[r2SCAN+rVV10 with HSE06 band edges] body-centered cubic W(100)/hexagonal AlN(101̄0) Schottky contact, lattice match 2 (remark: this method failed a lab check: a barrier's change between two metals on one substrate): ΦBn = 2.15 eV, ΦBp = 3.49 eV
[r2SCAN+rVV10] cubic FeNi₃(110)/cubic CaO(100) interface, lattice match 2: shortest nearest-neighbor distance across the interface = 2.03 Å, interfacial dipole shift = 2.73 eV
[r2SCAN+rVV10] fcc Co(100)/cubic BaTe(100) interface: shortest nearest-neighbor distance across the interface = 2.90 Å, interfacial dipole shift = 1.68 eV
[r2SCAN+rVV10 with HSE06 band edges] orthorhombic SrCaSi(100) with a cubic ZnTe(110) overlayer: ΔEv (ZnTe relative to SrCaSi) = -0.516 eV, ΔEc (ZnTe relative to SrCaSi) = 0.676 eV
[r2SCAN+rVV10] cubic CoGa(110)/cubic NaCl(100) interface (remark: this method failed a lab check: work of separation): work of separation per unit area = 0.303 J/m^2
[r2SCAN+rVV10 with HSE06 band edges] Mo₀.₂₅W₀.₇₅Te₂/ZrSeS heterobilayer (remark: unreliable, as it has next to no gap; this method failed a lab check: barrier for holes): ΔEv (ZrSeS relative to Mo₀.₂₅W₀.₇₅Te₂) = -1.28 eV
[r²SCAN] CdInSn₂O₆ (R3, No. 146): magnetization M = 0.00 Bohr magnetons per atom
[r2SCAN+rVV10] tellurium trioxide (R32, No. 155): calculated density = 6.61 g/cm³, energy relative to competing phases = 38 meV per atom, atomisation energy per atom = 3.74 eV atom⁻¹ [lab value: TeO3 (R-3c): density 5.07 g/cm³]
[HSE06+SOC] In₀.₆₈₇₅Al₀.₂₅Ga₀.₀₆₂₅As–GaAs₀.₀₆₂₅Sb₀.₉₃₇₅ heterointerface, pseudomorphic on InP(001): ΔEc (GaAs₀.₀₆₂₅Sb₀.₉₃₇₅ relative to In₀.₆₈₇₅Al₀.₂₅Ga₀.₀₆₂₅As) = 0.670 eV, ΔEv (In₀.₆₈₇₅Al₀.₂₅Ga₀.₀₆₂₅As relative to GaAs₀.₀₆₂₅Sb₀.₉₃₇₅) = -0.893 eV, theoretical band gap Eg of In₀.₆₈₇₅Al₀.₂₅Ga₀.₀₆₂₅As = 0.911 eV, theoretical band gap Eg of GaAs₀.₀₆₂₅Sb₀.₉₃₇₅ = 0.688 eV
[PBEsol] Lu2HfTi3Ga3N3 (Cm), partner: Cu(111): Wad on Cu(111) (PBEsol) = 3.53 J/m^2, wetting ratio with the copper (111) surface calculated using the PBEsol functional = 1.07
[r2SCAN+rVV10 with HSE06 band edges] Fm-3m Au(100) on Imma Zn2SnO4(010) [spinel (110)] (remark: this method failed a lab check: a barrier's change between two metals on one substrate): ΦBn = 0.868 eV, ΦBp = 1.95 eV
[r2SCAN with HSE06 band edges] CdPt on amorphous Al2O3 (remark: a learned potential made the glass; doubtful): ΦBp = 3.94 eV
[r2SCAN+rVV10] cubic BaF₂(110)/cubic pyrochlore Ca₂Nb₂O₇(110) interface: work of separation per unit area = 0.530 J/m^2, shortest nearest-neighbor distance across the interface = 2.04 Å, interfacial dipole shift = -0.976 eV
[r²SCAN] TiIr₃Al₂ (P4/mmm, No. 123): shear modulus G = 123 GPa, Young's modulus of elasticity = 318 GPa
[HSE06+SOC] In0.9375Ga0.0625As/In0.5625Al0.4375As0.375Sb0.625 on In0.875Al0.125As(001): ΔEc (In₀.₅₆₂₅Al₀.₄₃₇₅As₀.₃₇₅Sb₀.₆₂₅ relative to In₀.₉₃₇₅Ga₀.₀₆₂₅As) = 0.926 eV, ΔEv (In₀.₉₃₇₅Ga₀.₀₆₂₅As relative to In₀.₅₆₂₅Al₀.₄₃₇₅As₀.₃₇₅Sb₀.₆₂₅) = -0.369 eV, theoretical band gap Eg of In₀.₉₃₇₅Ga₀.₀₆₂₅As = 0.322 eV, theoretical band gap Eg of In₀.₅₆₂₅Al₀.₄₃₇₅As₀.₃₇₅Sb₀.₆₂₅ = 0.880 eV
[r2SCAN+rVV10] hexagonal BeO(112̄0)/tetragonal MgF₂(100) interface: work of separation per unit area = 1.14 J/m^2, shortest nearest-neighbor distance across the interface = 1.62 Å, interfacial dipole shift = -0.531 eV
[r2SCAN+rVV10 with HSE06 band edges] tetragonal MoB(001)/tetragonal GeO₂(100) Schottky contact (remark: this method failed a lab check: a barrier's change between two metals on one substrate): ΦBn = 0.572 eV, ΦBp = 3.18 eV
[r2SCAN+rVV10] Pnma MoO3(100) on Pnma Bi2S3(100): work of separation per unit area = 0.214 J/m^2, shortest nearest-neighbor distance across the interface = 2.85 Å, interfacial dipole shift = 0.555 eV
[r2SCAN+rVV10] IrO₂(110)–1L-WSe₂ interface: unrelaxed interfacial cleavage energy = 0.478 J/m^2, interlayer distance = 2.33 Å, WF of the contact = 6.13 eV, change in vacuum level upon adsorption of the 2D material = -0.854 eV
[r2SCAN+rVV10] monoclinic CuAl(001)/monoclinic Ni₃Sn₄(001) interface: work of separation per unit area = 2.97 J/m^2, shortest nearest-neighbor distance across the interface = 2.47 Å, V_CPD = 0.0752 eV
[r²SCAN] TaMoC (Pnma, No. 62): magnetization M = 0.00 Bohr magnetons per atom
[r2SCAN+rVV10 with HSE06 band edges] body-centered cubic Ta(110)/hexagonal AlN(112̄0) Schottky contact, lattice match 2 (remark: this method failed a lab check: a barrier's change between two metals on one substrate): ΦBn = 2.24 eV, ΦBp = 3.41 eV
[r2SCAN+rVV10] ε-GaSe(0001)/orthorhombic YCuS₂(100) interface: work of separation per unit area = 0.248 J/m^2, shortest nearest-neighbor distance across the interface = 3.41 Å, interfacial dipole shift = -0.253 eV
[r²SCAN] C15 HfV₂ (Fd3̄m, No. 227), no spin: formation energy per atom = 0.07 eV atom⁻¹
[r2SCAN+rVV10] delafossite PtCoO₂(0001)/hexagonal Ti(0001) interface, lattice match 3: work of separation per unit area = 8.34 J/m^2, shortest nearest-neighbor distance across the interface = 2.59 Å, V_CPD = 0.225 eV
[r2SCAN+rVV10 with HSE06 band edges] P-6m2 GaSe(0001) on P63mc ZnS(0001)A [4H polytype]: ΔEv (GaSe relative to ZnS) = 1.48 eV, ΔEc (GaSe relative to ZnS) = -0.181 eV
[r2SCAN+rVV10] cubic Rb₂Se(110)/cubic CsPbCl₃(110) interface: work of separation per unit area = 0.691 J/m^2, shortest nearest-neighbor distance across the interface = 2.76 Å, interfacial dipole shift = -1.18 eV
[r2SCAN+rVV10] monoclinic Y₂MoO₆(010)/monoclinic La₂Si₂O₇(011) interface: work of separation per unit area = 1.01 J/m^2, shortest nearest-neighbor distance across the interface = 2.20 Å, interfacial dipole shift = 2.95 eV
[r2SCAN+rVV10 with HSE06 band edges] face-centered cubic Pt(111)/cubic NaBr(100) Schottky contact, lattice match 2 (remark: this method failed a lab check: a barrier's change between two metals on one substrate): ΦBn = 2.58 eV, ΦBp = 2.75 eV
[HSE06+SOC] In₀.₆₈₇₅Ga₀.₃₁₂₅As–Al₀.₅Ga₀.₅As₀.₄₃₇₅Sb₀.₅₆₂₅ heterointerface, pseudomorphic on In₀.₂₅Ga₀.₇₅As(001): ΔEc (Al₀.₅Ga₀.₅As₀.₄₃₇₅Sb₀.₅₆₂₅ relative to In₀.₆₈₇₅Ga₀.₃₁₂₅As) = 0.959 eV, ΔEv (In₀.₆₈₇₅Ga₀.₃₁₂₅As relative to Al₀.₅Ga₀.₅As₀.₄₃₇₅Sb₀.₅₆₂₅) = -0.233 eV, theoretical band gap Eg of In₀.₆₈₇₅Ga₀.₃₁₂₅As = 0.505 eV, theoretical band gap Eg of Al₀.₅Ga₀.₅As₀.₄₃₇₅Sb₀.₅₆₂₅ = 1.23 eV
[r2SCAN+rVV10] Fm-3m NaF(100) on F-43m ErNiSb(110), fit 2: work of separation per unit area = 0.653 J/m^2, shortest nearest-neighbor distance across the interface = 2.26 Å, interfacial dipole shift = -2.42 eV
[r2SCAN+rVV10] orthorhombic YGe₃(001)/B1 MgO(100) interface (remark: this method failed a lab check: work of separation): work of separation per unit area = 0.731 J/m^2